Calculated properties

* Ba1 O6 V2(010) (P21/c, monoclinic), slab thickness = 7.9 Å: DFT-r2SCAN mean distance to the closest neighbouring atom 1.806 angstrom, slab thickness between the outermost nuclei 7.480 angstrom, shortest interatomic contact 1.630 angstrom
* Hg2 La1, thin (11-20)-oriented layer, ca. 8 Å thick, outermost mercury exchanged for copper: DFT-PBEsol mean distance to the closest neighbouring atom 2.729 angstrom, thickness d from the bottommost to the topmost atom 4.445 angstrom, minimum distance d_min from a substitution site to any atom in the rest of the slab 2.659 angstrom
* BaSrF2, (11-20) film, about 9 Å thick (on the ordered crystal's own axes), with Ra for the outermost Ba: DFT-PBEsol mean distance to the closest neighbouring atom 2.427 angstrom, thickness d from the bottommost to the topmost atom 6.629 angstrom, minimum distance d_min from a substitution site to any atom in the rest of the slab 2.619 angstrom
* Hf2 Si2 W1(100) (P4/mbm, tetragonal), slab thickness = 13.2 Å: DFT-r2SCAN mean distance to the closest neighbouring atom 2.553 angstrom, slab thickness between the outermost nuclei 12.01 angstrom, shortest interatomic contact 2.406 angstrom
* Cd2 Mg1 S3(010) (Cmc21, orthorhombic), slab thickness = 10.6 Å: DFT-HSE06 mean distance to the closest neighbouring atom 2.436 angstrom, slab thickness between the outermost nuclei 8.779 angstrom, shortest interatomic contact 2.332 angstrom
* Cr3 Rh4(100) (I4/mmm, tetragonal), slab thickness = 3.9 Å: DFT-r2SCAN mean distance to the closest neighbouring atom 2.307 angstrom, slab thickness between the outermost nuclei 2.567 angstrom, shortest interatomic contact 1.763 angstrom
* Ir2 Ni1(001) (Immm, orthorhombic), slab thickness = 11.7 Å: DFT-r2SCAN mean distance to the closest neighbouring atom 2.535 angstrom, slab thickness between the outermost nuclei 10.24 angstrom, shortest interatomic contact 2.477 angstrom
* Hf1 Mn2(10-10) (P63/mmc, hexagonal), slab thickness = 4.2 Å: DFT-PBEsol mean distance to the closest neighbouring atom 2.484 angstrom, slab thickness between the outermost nuclei 3.144 angstrom, shortest interatomic contact 2.306 angstrom
* Sn3GeSSe7 (Cm), sheet, 2 layers: HSE06+D3 mean distance to the closest neighbouring atom 2.600 angstrom, thickness d from the bottommost to the topmost atom 9.581 angstrom, average layer-to-layer distance 6.333 angstrom
* B2 Ba2 Cd1 O6, thin (100)-oriented layer, ca. 8 Å thick, outermost barium exchanged for strontium: DFT-PBEsol mean distance to the closest neighbouring atom 1.696 angstrom, thickness d from the bottommost to the topmost atom 7.962 angstrom, minimum distance d_min from a substitution site to any atom in the rest of the slab 2.537 angstrom
* Cd2 Hg1 Mg1 Te4, thin (11-20)-oriented layer, ca. 9 Å thick, outermost tellurium exchanged for sulfur: DFT-PBEsol mean distance to the closest neighbouring atom 2.565 angstrom, thickness d from the bottommost to the topmost atom 6.520 angstrom, minimum distance d_min from a substitution site to any atom in the rest of the slab 2.399 angstrom
* Au2 Sb2 Sn1(10-11) (R-3m, rhombohedral), slab thickness = 10.6 Å: DFT-r2SCAN mean distance to the closest neighbouring atom 2.740 angstrom, slab thickness between the outermost nuclei 9.451 angstrom, shortest interatomic contact 2.688 angstrom
* SrSn2Se3, (010) film, about 11 Å thick (on the ordered crystal's own axes), with S for the outermost Se: DFT-PBEsol mean distance to the closest neighbouring atom 2.788 angstrom, thickness d from the bottommost to the topmost atom 8.976 angstrom, minimum distance d_min from a substitution site to any atom in the rest of the slab 2.720 angstrom
* In1 Pt2 Y1(010) (P21/m, monoclinic), slab thickness = 10.9 Å: DFT-r2SCAN mean distance to the closest neighbouring atom 2.785 angstrom, slab thickness between the outermost nuclei 8.861 angstrom, shortest interatomic contact 2.737 angstrom
* Cu2 Ni1 O3(010) (Pmmn, orthorhombic), slab thickness = 14.0 Å: DFT-PBEsol (remark: not the ground state) mean distance to the closest neighbouring atom 1.943 angstrom, slab thickness between the outermost nuclei 12.15 angstrom, shortest interatomic contact 1.895 angstrom
* La2 Pd1 Rh2(101) (P4/mbm, tetragonal), slab thickness = 5.1 Å: DFT-r2SCAN mean distance to the closest neighbouring atom 2.599 angstrom, slab thickness between the outermost nuclei 4.339 angstrom, shortest interatomic contact 2.483 angstrom